First-principles data

Compound	Symmetry	Functional	ΔE relative to the CsCl-type structure [meV per atom]
RuSi	P6_3/mmc, no. 194	PET-OMAD-S (machine-learned potential)	302.0